trigonal HfSn4Se10 (#164)
functional: TPSS
calculated widest gap near the Fermi level: 0.581 eV
calculated gap between filled and empty levels: 0.581 eV

rhombohedral InGa6P5As2 (#160)
functional: HSE06
calculated widest gap near the Fermi level: 1.268 eV
calculated gap between filled and empty levels: 1.268 eV

cubic RbKHgTe (#216), substitutional Sr impurity at the K site (SrK), sublattice concentration 1/8
functional: HSE06
calculated widest gap near the Fermi level: 2.023 eV
largest spin moment on one atom: 0.075 μB

tetragonal Na2FeGeS4 (#82), neutral interstitial Na (Na_{i}), 32-atom supercell
functional: HSE06
remark: doubtful
calculated widest gap near the Fermi level: 0.923 eV
calculated gap between filled and empty levels: 0.923 eV

orthorhombic ordered Hg0.75Zn0.25S0.5Se0.5 (#25), neutral Se vacancy (VSe), 32-atom supercell
functional: HSE06
calculated widest gap near the Fermi level: 1.401 eV
calculated gap between filled and empty levels: 1.401 eV

Li10Ga2SeS7 (Cm), close pair
functional: HSE06
calculated widest gap near the Fermi level: 3.782 eV
calculated gap between filled and empty levels: 3.782 eV
interaction energy of the pair (negative for attraction): -0.031 eV

monoclinic TiGa2F8 (#12), substitutional Ge impurity at the Ga site (GeGa), sublattice concentration 1/6
functional: LDA+U
calculated widest gap near the Fermi level: 1.842 eV
calculated gap between filled and empty levels: 0.197 eV

rhombohedral ordered Sn0.5Ge0.5S0.25Te0.75 (#160), neutral Te vacancy (VTe) (next to 6 Ge), 32-atom supercell
functional: LDA
calculated widest gap near the Fermi level: 0.403 eV
calculated gap between filled and empty levels: 0.403 eV

orthorhombic ordered Sc0.5Al0.5N (#26), neutral interstitial Al (Al_{i}), 32-atom supercell
functional: HSE06
remark: doubtful: the moment doesn't fit the electron count, so bands are partly filled on this k-mesh
calculated widest gap near the Fermi level: 2.065 eV
calculated gap between filled and empty levels: 0.000 eV
net spin moment of the cell: 1.75 μB
largest spin moment on one atom: 0.141 μB

trigonal Pd2AgS3 (#164)
functional: HSE06
calculated widest gap near the Fermi level: 0.539 eV
calculated gap between filled and empty levels: 0.539 eV

monoclinic ordered CuAlS1.5Se0.5 (#5), substitutional Mn impurity at the Cu site (MnCu), sublattice concentration 1/8
functional: HSEsol
remark: doubtful: the moment doesn't fit the electron count, so bands are partly filled on this k-mesh
calculated widest gap near the Fermi level: 2.392 eV
calculated gap between filled and empty levels: 0.000 eV
net spin moment of the cell: 4.5 μB
largest spin moment on one atom: 4.249 μB

orthorhombic InGa3Al3Sb7 (#44), neutral antisite Al on the Ga sublattice (AlGa) (site 2 of 3), 28-atom supercell
functional: M06-2X
calculated widest gap near the Fermi level: 3.262 eV
calculated gap between filled and empty levels: 3.262 eV

hexagonal Ba3Sr3As4P2 (#189), substitutional Y impurity at the Ba site (YBa), sublattice concentration 1/9
functional: r2SCAN
calculated widest gap near the Fermi level: 0.408 eV
calculated gap between filled and empty levels: 0.000 eV

MnCr2O8, two-dimensional structure
functional: LDA
calculated widest gap near the Fermi level: 1.193 eV
calculated gap between filled and empty levels: 1.193 eV

monoclinic HgWO4 (#15), substitutional Zn impurity at the Hg site (ZnHg), sublattice concentration 1/4
functional: HISS+SOC
calculated widest gap near the Fermi level: 4.512 eV
calculated gap between filled and empty levels: 4.512 eV

Mg2ScBiO6 (R3), Y substituting for Sc, 1 in 7
functional: HSE06
calculated widest gap near the Fermi level: 3.527 eV
calculated gap between filled and empty levels: 3.527 eV

monoclinic ordered Cd0.2Hg0.6Zn0.2S (#8), neutral H interstitial (H_{i}), 30-atom supercell
functional: HSE06
calculated widest gap near the Fermi level: 0.651 eV
calculated gap between filled and empty levels: 0.000 eV

stannite Cu2HgGeS4, substitutional Se impurity at the S site (SeS), sublattice concentration 1/16
functional: HSE06
calculated widest gap near the Fermi level: 1.137 eV
calculated gap between filled and empty levels: 1.137 eV
experiment: undoped Cu2HgGeS4 (high-temperature orthorhombic, Pmn21): band gap = 1.6 eV

cubic Cs2VBr6 (#225)
functional: PBEsol
calculated widest gap near the Fermi level: 0.640 eV
calculated gap between filled and empty levels: 0.000 eV

rhombohedral CdZn3SnO6 (#160), neutral O vacancy (VO) (next to 1 Zn), 33-atom supercell
functional: CAM-B3LYP
calculated widest gap near the Fermi level: 4.599 eV
calculated gap between filled and empty levels: 4.599 eV

monoclinic ordered HgSe0.2Te0.8 (#8), substitutional Cd impurity at the Hg site (CdHg) (site 5 of 5), sublattice concentration 1/15
functional: M08-HX
calculated widest gap near the Fermi level: 2.224 eV
calculated gap between filled and empty levels: 2.224 eV

monoclinic K3LaF6 (#12)
functional: DD-RSH-CAM
calculated widest gap near the Fermi level: 12.41 eV
calculated gap between filled and empty levels: 12.41 eV

tetragonal ZrO2 (#137)
functional: evGW0@r²SCAN
calculated widest gap near the Fermi level: 5.874 eV
calculated gap between filled and empty levels: 5.874 eV
experiment: band gap = 5.8 eV (tetragonal)

rhombohedral BaNi2P2O8 (#148)
functional: r2SCAN
remark: not the ground state
calculated widest gap near the Fermi level: 2.711 eV
calculated gap between filled and empty levels: 2.711 eV